Simulation summary

With r2SCAN+rVV10 fit to orders, we obtain for orthorhombic CrPS (Pmn2_1) (transition: Curie) a mean-field Curie temperature by the fit to orders of 453 K, a Curie-Weiss temperature by the fit to orders of 453 K, a magnon bandwidth by the fit to orders of 156 meV and a spin-wave stiffness by the fit to orders of 119 meV Å².